* Se55As24Sb15Ge6 glass: a learned potential dens. 4.535 g/cm³, number density 32.50 atoms/nm³, mean coordination number ⟨r⟩ 2.558
* amorphous Hf66Zr19Lu15 oxide: r2SCAN+rVV10 (remark: a learned potential made the glass) dens. 8.724 g/cm³, elastic modulus (E) 144 GPa, mean coordination of the cations 6.48, mean bond length 2.134 Å, formation energy per atom (E_form) -3.72 eV atom⁻¹
* amorphous Si47B27Al26 oxide: r2SCAN with HSE06's shift (remark: a learned potential made the glass) theoretical Tauc gap energy E_T 7.01 eV, n (λ = 633 nm) 1.490
* C8H23N5Si64 glass (ρ = 2.295 g/cm³): DFT-r2SCAN (remark: a learned potential made the glass) dielectric constant κ (static) 12.9
* Se78As15Ge7 glass: r2SCAN+rVV10 (remark: a learned potential made the glass) dens. 4.244 g/cm³, elastic modulus (E) 14.0 GPa, mean coordination 2.29, mean bond length 2.392 Å, formation energy per atom (E_form) -0.0183 eV atom⁻¹
* As48Se35Ga17 glass: r2SCAN with HSE06's shift (remark: a learned potential made the glass) n (λ = 1550 nm) 3.201
* GeO2 glass: r2SCAN+rVV10 (remark: a learned potential made the glass) dens. 3.565 g/cm³, elastic modulus (E) 42.3 GPa, mean coordination of the cations 4.06, mean bond length 1.752 Å, formation energy per atom (E_form) -1.71 eV atom⁻¹
* La2O3-Al2O3 glass (molar ratio 87:13): r2SCAN with HSE06's shift (remark: a learned potential made the glass) theoretical Tauc gap energy E_T 5.11 eV, n (λ = 633 nm) 2.044